TiSi [No. 194] by vdW-DF-C09 (remark: without LO-TO splitting) -> top optical phonon 441 cm⁻¹
Ga2In3As4P [No. 160] by PET-OMAD-S (machine-learned potential) (remark: without LO-TO splitting) -> top optical phonon 320 cm⁻¹
Bi2Si2O7 [No. 12], at p = 3 GPa by r2SCAN+D3(BJ)-ATM (remark: without LO-TO splitting) -> top optical phonon 1045 cm⁻¹
FePTe [No. 14], constrained to the FeAsTe lattice by HSE06 hybrid DFT (remark: without LO-TO splitting) -> top optical phonon 400 cm⁻¹
AsNO [No. 81] by GGA-PBEsol (remark: without LO-TO splitting) -> top optical phonon 917 cm⁻¹
Al4BAs4Sb [No. 160] by r2SCAN meta-GGA (remark: without LO-TO splitting) -> top optical phonon 623 cm⁻¹
MgCdSeS [Pmm2], -2.25% biaxial strain in the (001) plane by HSE06 hybrid DFT (remark: without LO-TO splitting) -> top optical phonon 280 cm⁻¹
PtZr2S4Se2 [No. 156] by r2SCAN+D3(BJ) (remark: without LO-TO splitting) -> top optical phonon 347 cm⁻¹
GaAl5As5Sb [P3m1] by PET-OMat-S (machine-learned potential) (remark: without LO-TO splitting) -> top optical phonon 370 cm⁻¹
Pd3Si [No. 221], constrained to the Ni3Si lattice by MACE-MPA-0 (machine-learned potential) (remark: without LO-TO splitting) -> top optical phonon 436 cm⁻¹
B4PAs2Sb [No. 25], (100)-plane biaxial strain: -0.5% by GGA-PBEsol (remark: without LO-TO splitting) -> top optical phonon 729 cm⁻¹
AlIn5As6 [No. 146] by GGA-PBEsol (remark: without LO-TO splitting) -> top optical phonon 323 cm⁻¹
Zn4CdTe5 [No. 156], biaxially strained by +2% in the (0001) plane, cell otherwise fixed by GGA-PBEsol (remark: without LO-TO splitting) -> top optical phonon 192 cm⁻¹
GaAl3P2As2 [No. 38] by r2SCAN meta-GGA (remark: without LO-TO splitting) -> top optical phonon 422 cm⁻¹
Ga6N2P2SbAs [No. 1] by GGA-PBEsol (remark: without LO-TO splitting) -> top optical phonon 582 cm⁻¹
Ba4Ag [Pm-3m] by vdW-DF-C09 (remark: without LO-TO splitting) -> top optical phonon 148 cm⁻¹
TiRhNi2 [I4/mmm] by GGA-PBEsol (remark: without LO-TO splitting) -> top optical phonon 259 cm⁻¹
L12 Pd3Ti [No. 221] by GGA-PBEsol (remark: without LO-TO splitting) -> top optical phonon 220 cm⁻¹
SnBi2CaO6 [No. 146] by HSE06 hybrid DFT (remark: without LO-TO splitting) -> top optical phonon 633 cm⁻¹
In3SbSe2 [No. 71], at p = 0.5 GPa by r2SCAN meta-GGA (remark: without LO-TO splitting) -> top optical phonon 163 cm⁻¹
Al2Ga3P3Sb2 [No. 160] by PET-OMAD-S (machine-learned potential) (remark: without LO-TO splitting) -> top optical phonon 421 cm⁻¹
Ga7NSb6 [No. 160] by PET-OMat-S (machine-learned potential) (remark: without LO-TO splitting) -> top optical phonon 543 cm⁻¹
Ni3Nb2Mg [No. 123], constrained to the MgNb2Ir3 lattice by PET-OMat-S (machine-learned potential) (remark: without LO-TO splitting) -> top optical phonon 189 cm⁻¹
BeAg2PbTe4 [I-42m] by r2SCAN meta-GGA (remark: without LO-TO splitting) -> top optical phonon 458 cm⁻¹